{"compound": "NbV₂Ga", "space_group": "P4/mmm, no. 123", "method": "r²SCAN", "L* value": 80, "a* value": -1, "yellowness (b*)": 2, "CIELAB chroma C*": 2}
{"compound": "BaMg₂Si₂", "space_group": "I4/mmm, no. 139", "method": "r²SCAN", "L* value": 74, "a* value": 1, "yellowness (b*)": -1, "CIELAB chroma C*": 1}